Calculated properties

At the r2SCAN level, cubic MgAuIn in F4̄3m shows a wavelength (dip in reflectance) of 440 nm and a reflectance (dip in reflectance) of 21 %.